First-principles data

PdRh5Te8 in F-43m by r2SCAN meta-GGA -> interband ε2 (0.5 eV) 68, interband ε2 (0.75 eV) 33, interband ε2 (1 eV) 17, interband ε2 (1.25 eV) 16, interband ε2 (1.5 eV) 18, interband ε2 (2 eV) 17
α′-Ag3In in Pm-3m by r2SCAN meta-GGA -> interband ε2 (3 eV) 5.5, interband ε2 (5 eV) 3.8
rhombohedral Pd8MgCa3 in R3m, rhombohedral by r2SCAN meta-GGA -> interband ε2 (0.5 eV) 67, interband ε2 (0.75 eV) 47, interband ε2 (1 eV) 36, interband ε2 (1.25 eV) 36, interband ε2 (1.5 eV) 24, interband ε2 (2 eV) 13
monoclinic SnAu8Cu2 in C2/m, monoclinic by r2SCAN meta-GGA -> interband ε2 (0.5 eV) 123, interband ε2 (0.75 eV) 72, interband ε2 (1 eV) 35, interband ε2 (1.25 eV) 23, interband ε2 (1.5 eV) 15, interband ε2 (2 eV) 9.2
B2 RhGa in Pm-3m by r2SCAN meta-GGA -> interband ε2 (0.5 eV) 8.4, interband ε2 (0.75 eV) 16, interband ε2 (1 eV) 20, interband ε2 (1.25 eV) 19, interband ε2 (1.5 eV) 17, interband ε2 (2 eV) 13
tetragonal SnRh3B in I4/mcm, tetragonal by r2SCAN meta-GGA -> interband ε2 (3 eV) 14, interband ε2 (5 eV) 7.6
LaAu5 in F-43m by r2SCAN meta-GGA -> interband ε2 (3 eV) 11, interband ε2 (5 eV) 6.4
CaLaCuAl7 in P4mm by r2SCAN meta-GGA -> interband ε2 (0.5 eV) 74, interband ε2 (0.75 eV) 53, interband ε2 (1 eV) 47, interband ε2 (1.25 eV) 38, interband ε2 (1.5 eV) 30, interband ε2 (2 eV) 33
tetragonal In4AuPd3Ba2 in P-4m2, tetragonal by r2SCAN meta-GGA -> interband ε2 (0.5 eV) 70, interband ε2 (0.75 eV) 40, interband ε2 (1 eV) 33, interband ε2 (1.25 eV) 32, interband ε2 (1.5 eV) 23, interband ε2 (2 eV) 13
orthorhombic InZn5Ni6 in Immm, orthorhombic by r2SCAN meta-GGA -> interband ε2 (3 eV) 6.3, interband ε2 (5 eV) 6.4
La6Mg23C in Fm-3m by r2SCAN meta-GGA -> interband ε2 (0.5 eV) 82, interband ε2 (0.75 eV) 83, interband ε2 (1 eV) 56, interband ε2 (1.25 eV) 44, interband ε2 (1.5 eV) 34, interband ε2 (2 eV) 18
tetragonal Ga4PtRh in P4/mmm, tetragonal by r2SCAN meta-GGA -> interband ε2 (0.5 eV) 41, interband ε2 (0.75 eV) 31, interband ε2 (1 eV) 24, interband ε2 (1.25 eV) 17, interband ε2 (1.5 eV) 10, interband ε2 (2 eV) 4.6